DFT results

According to r2SCAN+rVV10//rev-vdW-DF2, SiH3CH3 adsorbed on Si-terminated IrSi(011) (axes b < a < c) precovered with 4.4 PF3 per nm² (1.57 nm² cell) (remark: the same calculation in rev-vdW-DF2 missed its lab check on clean surfaces; it may split as it lands) has a change in adsorption energy from the clean surface (positive if weaker) of 0.19 eV. At the ωB97M-V/SMD//B3LYP-D4 level, the aqueous cleavage of the Si-Ge bond of Si(GeH3)3-GeH3 (a cluster model of SiGe) by NH2O⁻ (3 further explicit waters, etchant at 1 mol/L, associative path) (remark: this method missed its lab check) shows a Gibbs energy of the reactant complex relative to the separated reactants (25 °C) of 24.0 kJ/mol, a Gibbs energy of the first transition state relative to the separated reactants (Si-O forms, 25 °C) of 34.6 kJ/mol, a Gibbs energy of the first intermediate relative to the separated reactants (adduct, 25 °C) of 4.9 kJ/mol, a Gibbs energy of the second intermediate relative to the separated reactants (with the bond broken and a new group on the center, 25 °C) of 30.7 kJ/mol, a Gibbs energy of the third transition state relative to the separated reactants (H transfer, 25 °C) of 70.8 kJ/mol and a Gibbs energy of the product complex relative to the separated reactants (25 °C) of -40.3 kJ/mol. At the HSE level, a regular Al atom (as a self-trapping site) near the interface of amorphous Al2O3 on amorphous InGa3Zn2O8 (1.8 Å into the amorphous Al2O3 from interface 1, at a site bonded to 4 O, Fermi level at the VBM of amorphous InGa3Zn2O8) (remark: one site in one model; not checked against measurements) shows a formation energy from the neutral site as built (charge 0) of 0.00 eV. At the r2SCAN+rVV10 level, the reaction As-As + HCl → As-Cl + H-As of one molecule with one As-As bond in amorphous As₂Se₃ network (at one 2.48 Å bond picked as typical, with the attacked As bonded to 2 Se and 1 As, and the leaving As to 2 Se and 1 As at angles of 97° and 102° to the bond, in the product) (remark: a learned potential made the glass; the attacked bond doesn't fully break) shows a Bader charge of the attacked As of 0.62 e, a Bader charge of the leaving As of 0.59 e, a Bader charge of the molecule's Cl of -0.56 e and a Bader charge of the transferred H of -0.18 e. According to r2SCAN with semicore states, a Zn atom (bonded to 3 O at 1.82 to 1.96 Å) in amorphous GaZnO_x (Ga/Zn = 1/5) (melt-quench model no. 7, without defects) (remark: such values missed their lab check; a learned potential made the glass) has a quadrupole coupling C_Q of ⁶⁷Zn of 57.1 MHz. At the RPBE//rev-vdW-DF2 level, NiCl₂* dissociation to NiCl* + Cl* at the (111) surface of nickel shows an activation barrier from the adsorbed reactant of 0.31 eV and an energy of the transition state relative to the gas-phase reactant of -1.53 eV. According to PBEsol + non-self-consistent spin-orbit coupling on rescaled r2SCAN geometries, an isolated 2.95 nm thick (10-11) slab of hexagonal Re (P6₃/mmc) (28 atomic planes, top and bottom Re-terminated and truncated 0.35 Å above the next plane, [11-2-3] transport at 300 K) (remark: not checked against measurements) has a ballistic conductance per width of 18.6 G₀/nm, a ballistic conductance per cross-sectional area of 0.491 ×10¹⁵ S/m², a ratio to the bulk's ballistic conductance per area of 0.497 and a ratio to the bulk's conductivity (at the same constant relaxation time) of 0.232. At the r2SCAN with semicore states level, an O atom (bonded to 1 In and 2 Ga at 1.84 to 2.12 Å) in amorphous In-Ga-Zn oxide (In:Ga:Zn = 2:3:1) (defect-free, quenched sample 7) (remark: such values missed their lab check; a learned potential made the glass) shows a quadrupole coupling C_Q of ¹⁷O of 5.62 MHz. At the r2SCAN+rVV10 level, the band of the Si-O stretch of OH bonded to Si (mixed with the bend of OH bonded to Si; motion of the slab's own bonds; 8 modes per cell) at the reacting site before the step O-H* + MoCl5 → O-MoCl4* + HCl on Q³ α-cristobalite SiO₂(101) surface (4.9 SiOH nm⁻²) (lateral cell size 1.6 nm²) (remark: such values missed their lab check in r2SCAN+rVV10) shows a harmonic wavenumber of the band's lowest mode of 890 cm-1, a harmonic wavenumber of the band's highest mode of 957 cm-1, a harmonic wavenumber (as seen by a field normal to the surface) of 926 cm-1 and a harmonic wavenumber (as seen by a field parallel to the surface) of 914 cm-1. At the RPBE at r2SCAN's lattice level, a N_O center in rutile SnO₂ (-1 charge state, C_2v configuration) shows a mean distance from N to 3 Sn neighbours (for the defect's N) of 2.010 Å. At the LAK on r2SCAN geometries level, an O atom (neighbours Zn at 1.83 Å (which has 3 O), Ga at 1.86 Å (4 O), Ga at 1.91 Å (4 O); 3.4 Å from the defect) at an O vacancy (charge +2; the missing O was bonded to 2 In and 2 Zn; nearest metals Zn at 1.8 Å, In at 2.3 Å, In at 2.3 Å, Zn at 2.8 Å and Ga at 3.3 Å) in a-InGaZnO (In:Ga:Zn = 1:1:2) (remark: such values missed their lab check; a learned potential made the glass) shows a quadrupole coupling C_Q of ¹⁷O of 2.94 MHz and a field-gradient asymmetry η of 0.43. According to r2SCAN-D4//ωB97X-D3(BJ), the bimolecular gas-phase insertion step SiHCl + MoCl₄ → Mo(SiHCl₂)Cl₃ (remark: the same calculation in ωB97M-V missed its lab check on transition metals' reaction enthalpies) has a reaction enthalpy at 298 K of -218.2 kJ/mol.